DFT results

We ran r2SCAN on Ca3Zr2O7 (space group Cmcm) and found that its electron effective mass along [001] is 0.48 mₑ, its electron effective mass along b is 0.58 mₑ and its effective mass of electrons along the crystallographic a axis is 7.1 mₑ.
We ran r2SCAN+U on Tutton salt Tl2Co(SeO4)2·6H2O and found that its electron m* at 4° relative to [101] is 1.9 mₑ, its electron m* at 19° relative to [10−1] is 3.0 mₑ and its electron effective mass along b is 4.2 mₑ.
When KAcZn2H8 (space group P-3) is calculated with r2SCAN, the effective mass of conduction electrons within the a–b plane is 0.95 mₑ and the electron effective mass along [001] is 16 mₑ.
When Mg3VBr8 (space group R-3m) is calculated with r2SCAN+U+rVV10, the effective mass of conduction electrons within the a–b plane is 2.0 mₑ and the electron effective mass along [001] is 2.6 mₑ.
When silver tetrafluoroborate (AgBF4) (space group Cmcm) is calculated with r2SCAN, the electron effective mass along b is 0.62 mₑ, the effective mass of electrons along the crystallographic a axis is 0.66 mₑ and the electron effective mass along [001] is 0.66 mₑ.
We ran r2SCAN on SrCuNpO5 (space group P-1) and found that its electron m* at 17° relative to [01−1] is 1.7 mₑ and its electron m* at 4° relative to [011] is 3.7 mₑ.
When Li5MnO4 (space group P-1) is calculated with r2SCAN+U, the electron m* at 23° relative to [1−11] is 2.2 mₑ, the electron m* at 20° relative to [10−1] is 3.5 mₑ and the me* at 21° from a is 18 mₑ.
We ran r2SCAN+U+rVV10 on MnSb2F12 (space group P-1) and found that its conduction-band effective mass 8° off the ac-plane normal is 0.74 mₑ, its me* at 40° from a is 0.77 mₑ and its electron effective mass at 41° from the normal to the ab plane is 0.78 mₑ.